First-principles data

At the HSE06 level, Ga_Zn in half-Heusler lithium zinc phosphide (6.25% Ga) (remark: doubtful: differences from other cells or methods may come from unequal k-meshes, smearings or other settings) shows a total spin magnetic moment of the cell of 0.000 Bohr magnetons and a maximum site-projected spin moment of 0.000 Bohr magnetons.
At the HSE06 level, neutral Vac_Al (next to 1 As and 3 Bi) in GaAl3As3Bi (R3m, rhombohedral) (32-atom cell) (remark: doubtful) shows a total spin magnetic moment of the cell of 0.480 Bohr magnetons and a maximum site-projected spin moment of 0.133 Bohr magnetons.